formula; space group; theory; remark; result
Lu3O4Br; #63; r²SCAN; -; energy offset between the first and second valence bands 0.00 eV
M'-type TmTaO4; -; r²SCAN; -; "C44 59.3 GPa; C55 79.1 GPa; C66 76.6 GPa; C15 18.8 GPa; C25 -8.1 GPa; C35 15.0 GPa"
Rh2AuIn2; P4/mbm; r²SCAN; -; "hyperbolic window width 0.00 eV; interband ε2 averaged over 800–2500 nm 33"
LaYSi; #139; r²SCAN; metallic, and in good metals electrons carry most of the heat; "Pugh's ductility index (B/G) 1.61; longitudinal sound velocity vL 4.59 km s⁻¹; transverse speed of sound 2.68 km s⁻¹; Debye sound velocity vD 2.97 km s⁻¹; Debye temperature TD 290 K; κ_min 0.60 W/m-K"
Mg15Sn; #187; r²SCAN; -; "real dielectric function ε1(633 nm) -32; imaginary part of the dielectric function at 633 nm 13"
SrBiCuS3; #62; r²SCAN; -; "average Bader volume per Sr atom 18.4 Å3; average Bader volume per Bi atom 22.4 Å3; average Bader volume per Cu atom 13.9 Å3; average Bader volume per S atom 26.7 Å3"
YNpBr6; #5; r2SCAN+rVV10 shifted to the HSE06 gap; -; "refractive index approximately perpendicular to (001) at a wavelength of 589 nm 1.83; refractive index at 589 nm for light polarized along b 1.88; n (λ = 589 nm, E at 4° to a) 1.91"
CaNi2(P2O7)2; #1; r2SCAN+U; -; bulk modulus K 68 GPa
Tl3La2PmS6; #12; r2SCAN+rVV10; -; energy offset between the first and second valence bands 1.04 eV
MoMnAl2; P4mm; r²SCAN; -; V/N 13.6 A^3/atom
Na2Ni(CN)4·3H2O; P-1; r2SCAN+rVV10; -; "Pugh's ductility index (B/G) 3.08; longitudinal sound velocity vL 4.34 km s⁻¹; transverse speed of sound 2.06 km s⁻¹; Debye sound velocity vD 2.32 km s⁻¹; Debye temperature TD 306 K; κ_min 0.92 W/m-K"
LiAg2VO4; #82; r²SCAN; -; "magnitude of the V quadrupole coupling constant 0.185 MHz; position of the highest-frequency peak in the vanadium NQR spectrum 0.040 MHz; electric field gradient (EFG) Vzz at oxygen nuclei -2.03 ×10²¹ V/m²; O quadrupolar asymmetry parameter ηQ 0.82; magnitude of the O quadrupole coupling constant 1.26 MHz; position of the highest-frequency peak in the oxygen NQR spectrum 0.342 MHz"
Ca2RhC2; P-3m1; r²SCAN; -; V/N 18.2 A^3/atom
BiRhBr6; C2; r2SCAN+rVV10; -; "Rh–Br nearest-neighbor distance 2.50 Å; Bi–Br nearest-neighbor distance 2.84 Å"
RbKCeF6; P-31c; r²SCAN; -; V/N 21.9 A^3/atom
RbLaSi(CN2)4; I-4; HSE; -; "calculated Eg^dir 5.69 eV; calculated fundamental gap including spin–orbit effects 5.60 eV"
ordered Hf0.75Ti0.25O2; #121; r²SCAN; -; "rate of change of the band gap with pressure 5.2 meV/GPa; calculated volumetric deformation potential of the energy gap -1.08 eV; calculated derivative of the smallest direct gap with respect to ln V -1.07 eV; bulk modulus of elasticity 208 GPa"
RbMgUBr6; #163; HSE; -; calculated Eg^dir 3.03 eV
Li2PdAuCd4; #123; r²SCAN; -; ρλ along the worst axis 10.9 ×10⁻¹⁶ Ω m²
Tl2NiCo3F12; #12; r2SCAN+U; -; electron effective mass 9.70 m0
VFe14Si; #65; r²SCAN; -; "volume magnetization μ0M 2.08 T; spin polarization ratio at the Fermi level -37 %"
YNi2Si; #62; r²SCAN; -; "shear modulus 59.0 GPa; modulus of elasticity in tension 155 GPa; lateral contraction ratio ν 0.31; density 6.47 g/cm³; bulk modulus of elasticity 138 GPa; AU 0.12"
Ni2NbGa; #194; r²SCAN; -; DOS(EF) 0.59 per eV per atom
NiRuPt2; Pmmm; r²SCAN; metallic, and in good metals electrons carry most of the heat; "Pugh's ductility index (B/G) 2.11; longitudinal sound velocity vL 4.88 km s⁻¹; transverse speed of sound 2.63 km s⁻¹; Debye sound velocity vD 2.93 km s⁻¹; Debye temperature TD 364 K; κ_min 0.98 W/m-K"
La3PdAu2Hg2In; Amm2; r²SCAN; -; "average net Bader charge per La atom 1.54 e; average net Bader charge per Pd atom -0.75 e; average net Bader charge per Au atom -1.34 e; average net Bader charge per Hg atom -0.61 e; average net Bader charge per In atom 0.01 e"
RaCuFeCmO5; #99; r2SCAN+U; -; "Fe–O nearest-neighbor distance 1.84 Å; Cu–O nearest-neighbor distance 1.97 Å; minimum Cm–O interatomic distance 2.45 Å; Ra–O nearest-neighbor distance 2.80 Å"
Ba4Ta3VO12; Im-3m; r²SCAN; -; average spin moment ms per V site including the moments it induces 2 μB
ZrPdPt; #63; r²SCAN; -; "C44 23.1 GPa; C55 73.7 GPa; C66 65.3 GPa"
KMgSb; #129; HSE; -; calculated bandgap energy 1.88 eV
MnCu14Ge; Amm2; r²SCAN; -; net spin moment 0.00 μB per atom
La2AlSi; #26; r²SCAN; -; "plasma frequency 2.00 eV; square root of the mean-square Fermi velocity 3.06 ×10⁵ m/s; resistivity–mean free path product (ρλ) 39.7 ×10⁻¹⁶ Ω m²; lowest free-carrier plasma energy 1.19 eV; largest intraband plasma frequency 2.85 eV; ρλ along the most favorable axis 22.4 ×10⁻¹⁶ Ω m²"
Ca2Rh3IrSi4; P-4m2; r²SCAN; metallic, and in good metals electrons carry most of the heat; "Pugh's ductility index (B/G) 3.01; longitudinal sound velocity vL 5.52 km s⁻¹; transverse speed of sound 2.65 km s⁻¹; Debye sound velocity vD 2.98 km s⁻¹; Debye temperature TD 347 K; κ_min 0.92 W/m-K"